Computed values

Sc₂Ir (space group Pnma) | r2SCAN meta-GGA | density 7.83 g/cm³ | energy above competing phases 25 meV/atom | cohesive energy 5.89 eV/atom | states at Fermi level 1.24 per eV per atom
KAuCd₄As₂ (space group R-3m) | r2SCAN meta-GGA | density 6.61 g/cm³ | energy above competing phases -6 meV/atom | cohesive energy 2.14 eV/atom | states at Fermi level 0.10 per eV per atom
InCl (space group Fm-3m) | optB86b-vdW | density 3.90 g/cm³ | energy above competing phases 51 meV/atom; vs measured: InCl (P213): density 4180 kg/m³, or 4.18 g/cm³ (298 K)
MnCu₂P₂ (space group P-4m2) | r2SCAN meta-GGA | density 5.05 g/cm³ | energy above competing phases 134 meV/atom | cohesive energy 3.72 eV/atom | states at Fermi level 0.48 per eV per atom